Calculated properties

Formula & System & Theory & Remark & C44 [GPa] & C55 [GPa] & C66 [GPa] \\
\hline
polar orthorhombic (Pca21) ZrO$_2$ with Ti on 12.5% of the cation sites & (111) film at +2% biaxial strain, one quasi-random Zr28Ti4O64 cell, single domain, axis 1 the long one and 3 along the polarization as counted from fluorite & LDA & not checked against measurements & 72 & 46 & 98 \\
Pca2₁ Hf$_{0.5}$Zr$_{0.5}$O$_2$ with 3.12% Be on cation sites, compensated by vacancies on 1.56% of O sites & stress-free, one quasi-random Zr16Hf15BeO63 cell, single domain, axis 1 the long one and 3 along the polarization as counted from fluorite & LDA & not checked against measurements & 85 & 83 & 119 \\